Simulation summary

According to r2SCAN+rVV10, MoOCl4 adsorbed on a full inhibitor layer of 3-hexyne (bound by hexyne → C6H9* + ½ H2; 3.3 per nm²) on clean molybdenum (110) surface (1.54 nm² periodic slab model) (remark: the adsorbed precursor is ionized, so this holds only at about one per cell) has a shortest Cl–H distance between the molecule and an inhibitor (Cl in the molecule, H in the inhibitor) of 2.63 Å, a Mo height of the precursor above the pristine layer's top heavy atom of 2.6 Å and a Bader charge of the adsorbate of -0.85 e.